LaLuS3 [Pnma, No. 62] by r2SCAN → V/N 24 A^3/atom
Cd2ZnS2Se [Imm2, No. 44] by PET-MAD-S 1.6 (machine-learned potential) → V/N 24 A^3/atom